Computed values

r²SCAN+SOC predicts that the (11-20) surface of IrAg2CuAl4 in P3m1 (10.5 Å film) (remark: doubtful: it includes the strain energy of another functional's geometry) has an E_surf of 1.38 J m-2.
SOGGA gives the trigonal Ca1 Pb2 Te3(101̄0) surface in P3̄m1 (d_slab = 11.8 Å) an E_surf of 0.55 J m-2.